First-principles data

1. Si(100)-(2×1):Cl with one Cl on each dimer atom, etch step Cl(g) → Cl (on the site's own Si), with the surface's Ge-Si (the named bond) parted (the first reaction of Cl• near the Si-Ge back bond of (*Ge)(*Si)SiCl2; once the site has reacted with 1 Cl2; Ge in place of one of the site's Si neighbours), surface unit cell of 1.18 nm²: r²SCAN+rVV10 (remark: includes the strain of a crowded layer; without the halogen atom's spin-orbit coupling) ZPE correction to the adsorption energy before reaction 0.01 eV